At the r²SCAN+D3(BJ) level, P2Se (P21/m) (-1.5% biaxial strain in the (001) plane) shows a strain energy E_s of 4.256 meV/atom and a half-trace of the in-plane stress tensor (compression negative) of -2.244 GPa.
According to r²SCAN+rVV10, Pb2SeTe (P4/nmm) (biaxial ε_∥ = +2.4%, (001) plane) (remark: doubtful) has a strain energy E_s of 14.28 meV/atom.
At the PBEsol level, ZnCdSe2 (R3m) (biaxial ε_∥ = -2%, (0001) plane) shows a strain energy E_s of 6.856 meV/atom and a half-trace of the in-plane stress tensor (compression negative) of -2.044 GPa.
According to vdW-DF-cx, potassium phosphide (P63/mmc) (+3.6% (0001) biaxial strain, out-of-plane dimension fixed) has a strain energy E_s of 10.80 meV/atom and a half-trace of the in-plane stress tensor (compression negative) of 1.270 GPa.
According to optB88-vdW, Na2CaHfTe4 (P2/m) (-2.4% biaxial strain in the (001) plane) has a strain energy E_s of 7.384 meV/atom and a half-trace of the in-plane stress tensor (compression negative) of -1.883 GPa.
According to r²SCAN+rVV10, SnNiAuIn (P3m1) (biaxial ε_∥ = -0.75%, (11-20) plane) (remark: doubtful) has a strain energy E_s of 0.815 meV/atom.
At the r2SCAN level, tellurium dioxide (Fdd2) (biaxial ε_∥ = +2%, (001) plane) shows a strain energy E_s of 4.435 meV/atom and a half-trace of the in-plane stress tensor (compression negative) of 2.154 GPa.
At the SCAN level, B8 aluminum arsenide (+2% uniaxial deformation along [0001]) (remark: doubtful) shows a strain energy E_s of 3.465 meV/atom.